{"formula": "monoclinic Ca3Y3P3Te2S", "sg": "Cm", "xc": "DFT-LDA", "alloy formation enthalpy from the R3m parent compounds CaYPTe and CaYPS [meV per atom]": 24.07}